A (0 1 0) slab of InSb2Se (No. 2) (7.0 Å film) was studied in DFT-LDA, where its ionization energy equals 4.8 eV.

Within r2SCAN meta-GGA, a 2D form of Zr2Se3Te is found to have an ionization energy of 5.6 eV.

A 2D form of HfTiSnS6 was studied in HSE06 hybrid DFT (remark: doubtful), where its ionization energy equals 7.0 eV.

A (100) film of Mg3Hf2TiN6 (about 13 Å thick (on the ordered crystal's own axes)) was studied in HISS, where its ionization energy equals 4.8 eV.

A (1 0 0) slab of In2TeS4 (No. 87) (10.9 Å film) was studied in HISS+SOC, where its ionization energy equals 7.1 eV.

Within HSE06 hybrid DFT, the (001) surface of scheelite-type CsTcO4 (I41/a) (10.4 Å film) is found to have an ionization energy of 8.5 eV.

A (0 1 0) slab of Hg2ZnS3 (No. 36) (3.5 Å film) was studied in WC, where its ionization energy equals 5.6 eV.

Within r2SCAN meta-GGA, a (0 1 0) slab of Ga2NP (No. 8) (5.3 Å film) is found to have an ionization energy of 5.5 eV.

A (1 1 0) slab of KHSeO3 (No. 2) (10.0 Å film) was studied in HSE06 hybrid DFT, where its ionization energy equals 7.3 eV.

Within GGA-PBEsol, a (0 1 0) slab of Ca2SnTe3 (No. 71) (9.5 Å film) is found to have an ionization energy of 4.5 eV.

Within DFT-LDA, a 2D form of SiAs2 is found to have an ionization energy of 5.4 eV.

Within HSE06 hybrid DFT, a (1 1 0) slab of chalcopyrite CdSiP2 (10.0 Å film) is found to have an ionization energy of 5.9 eV.